| Formula | Space group | System | Theory | Result | observed |
|---|---|---|---|---|---|
| Li2Cd2AsI3 | P-4m2 | - | r2SCAN+rVV10 | net spin moment 0.00 μB per atom | - |
| TiNb2 | Fmmm, no. 69 | - | r2SCAN | theoretical density 7.29 g/cm3; E_coh 5.82 eV per atom; density of states at the Fermi level 1.254 per eV per atom | - |
| YZn2 | Imma, no. 74 | - | PBEsol | electron-phonon resistivity at 300 K 33.6 μΩ cm | - |
| Cd2PI | I-42d | - | r2SCAN+rVV10 | theoretical density 5.03 g/cm3; formation energy with respect to competing phases 9 meV/atom; E_coh 2.26 eV per atom | - |
| Li2LaAlO4 | I-42m | - | the learned potential PET-MAD, at its own relaxed structure and not DFT's | V (MLIP-relaxed) 11.15 Å3/atom; MLFF formation energy at the MLFF-optimized geometry -2.988 eV per atom; energy above the hull after geometry optimization with a machine-learning force field alone 36 meV/atom | - |
| GeSiAsH | Pnma, no. 62 | - | HSE06 | calculated direct band gap 2.05 eV | - |
| Fr2PoO3 | P21/c | temperature: 300 | Boltzmann equation in r2SCAN | average κ_L (r2SCAN, 300 K) 0.57 W/m·K; κ_lat along the lowest-conductivity axis (T = 300 K, BTE, r²SCAN) 0.42 W/m·K; ratio of largest to smallest principal lattice thermal conductivity at room temperature from the phonon Boltzmann equation at the r²SCAN level 1.53; mean relative phonon linewidth at room temperature (BTE, r2SCAN) 6.2 %; fractional contribution of intermode tunnelling to κ_ph at room temperature from the phonon Boltzmann equation in r2SCAN 31 % | - |
| BaTi2O5 | C2, no. 5 | - | r2SCAN | static dielectric constant κ 34.0 | static permittivity 163 (ceramic, 213 K, at 1 MHz) |
| CaV2O6 | C2/m, no. 12 | - | r2SCAN+rVV10 | wavenumber of the lowest optical phonon at the Γ point 101 cm⁻¹; top of the phonon spectrum at Γ with the LO–TO correction applied 1045 cm⁻¹; mean infrared-active phonon frequency 244 cm⁻¹ | - |
| AgBe3ScS5 | P3m1, no. 156 | - | r2SCAN | formation enthalpy -1.26 eV per atom | - |
| LiCu2Si | Fm-3m, no. 225 | - | PBE | theoretical density 5.63 g/cm3; formation energy with respect to competing phases -48 meV/atom; E_coh 3.53 eV per atom; density of states at the Fermi level 0.23 per eV per atom | - |
| Ti2MoB4 | Imm2, no. 44 | - | r2SCAN | formation enthalpy -0.96 eV per atom | - |